Simulation summary

| crystal | symmetry | method | remark | result |
|---|---|---|---|---|
| VReSe$_{3}$Te | Pm | rev-vdW-DF2 | - | D(E) averaged from about 0.2 eV below to about 0.2 eV above E$_{F}$ 0.432 states/eV per atom |
| Co3Pd5 | P4/mmm | PET-OMat-S (machine-learned potential) | - | lowest optical-branch frequency at the BZ center (negative for an imaginary mode) 61.58 cm-1 |
| SnFe3 | Pm-3m | SevenNet-0 (machine-learned potential) | - | bulk modulus 155 GPa |
| Sc2FeSn4Ge2 | I4/mmm | vdW-DF2 | doubtful | D(E) averaged from about 0.2 eV below to about 0.2 eV above E$_{F}$ 0.233 states/eV per atom |